Computed values

an α-In2Se3-type monolayer of Al2SSe2 (Se-Al-S-Al-Se from the bottom) (uniform polarization reversal at fixed lattice, starting with the fourfold metal below and sixfold above, s is the path length over all atoms) was studied in r2SCAN+rVV10 (remark: not checked against measurements), where its energy relative to the start at s = 0.29 Å equals 10.7 meV per 5-atom cell, its energy relative to the start at s = 0.57 Å equals 37.8 meV per 5-atom cell, its energy relative to the start at s = 0.86 Å equals 78.8 meV per 5-atom cell, its energy relative to the start at s = 1.15 Å equals 128.5 meV per 5-atom cell, its energy relative to the start at s = 1.44 Å equals 176.7 meV per 5-atom cell and its energy relative to the start at s = 1.69 Å equals 206.3 meV per 5-atom cell.